First-principles data

scacchite (MnCl$_2$) (space group R-3m, rhombohedral) by GW (G0W0@r2SCAN) -> theoretical smallest direct gap 6.13 eV, theoretical band gap including spin-orbit coupling 5.99 eV, quasiparticle weight at the valence band maximum 0.78, Z(CBM) 0.77
TbNiNpO$_6$ (space group P-31c, trigonal) by DFT-HSE06 (remark: 4f levels left out) -> theoretical smallest direct gap 2.54 eV, theoretical band gap including spin-orbit coupling 2.28 eV